Q: What does r2SCAN give for a (110) slab of Au2 La1 (around 8 angstroms thick, outermost gold swapped out for copper)?
A: The calculated bandgap energy is 0.00 eV.

Q: What does PBEsol+DMFT give for the (1 1 0) facet of Al1 Cr1 in Imma (t_film = 3.7 Å)?
A: The maximum dynamically screened moment of a d shell in the paramagnetic state is 0.497 Bohr magnetons, the max. instantaneous d moment is 2.105 Bohr magnetons and the quasiparticle mass renormalization is 1.410.

Task: estimate the r2SCAN result for the (1 0 1) facet of Al3 Ni2 Ru1 in P4/mmm (t_film = 5.6 Å).
Answer: average nearest-neighbor distance 2.411 Å, slab thickness between the outermost nuclei 4.462 Å and shortest interatomic distance 2.380 Å

Q: What does TM give for the neutral V_Cs defect in Cs2 Li2 Se4 Th1 in C2/m (vs. pure elements, 27 atoms/cell) (remark: doubtful: it includes the strain energy of another functional's geometry)?
A: The formation energy E_f is 3.56 eV.

Task: estimate the PBEsol+DMFT result for the (0 1 0) facet of Nb3 Ta10 in P-1 (t_film = 10.8 Å).
Answer: maximum dynamically screened moment of a d shell in the paramagnetic state 0.146 Bohr magnetons, max. instantaneous d moment 1.766 Bohr magnetons and quasiparticle mass renormalization 1.025

Q: What does HSE06 give for the (001) surface of SrCa3Rh in P-1 (7.0 Å film)?
A: The WF is 2.59 eV.

Q: What does HSE06 give for the (010) surface of SrMg5In2 in Immm (4.3 Å film) (remark: doubtful)?
A: The N(E) within ~0.2 eV of EF is 0.508 states/eV per atom.

Q: What does PBEsol give for the neutral O_i defect in Ag2 Cu1 Fe1 O4 in P2/m (supercell size: 32 atoms) (remark: doubtful: the moment doesn't fit the electron count, so bands are partly filled on this k-mesh)?
A: The N(E) within ~0.4 eV of EF is 0.552 states/eV per atom, the spin polarisation near the Fermi level is -15.96 %, the net spin magnetic moment per cell is 7.435 Bohr magnetons and the maximum site-projected spin moment is 3.318 Bohr magnetons.

Q: What does PET-OMat-S (machine-learned potential) give for Cu4 Zn1 in C2/m?
A: The cell volume per atom is 12.3 Å³/atom.

Q: What does MACE-MPA-0 (machine-learned potential) give for Mg2 S1 Se4 Te1 Zn4 in Cm?
A: The bulk modulus B0 is 49 GPa.

Task: estimate the TM result for Pd12 Sc3 Sn1 in P4/mmm.
Answer: N(E) within ~0.4 eV of EF 0.635 states/eV per atom

Q: What does r2SCAN+rVV10 give for the neutral Br_i defect in Br1 Cl1 Rb1 Tl1 in P4/mmm (supercell size: 32 atoms)?
A: The calculated largest energy gap near the Fermi level is 2.494 eV and the calculated E_LUMO − E_HOMO is 0.000 eV.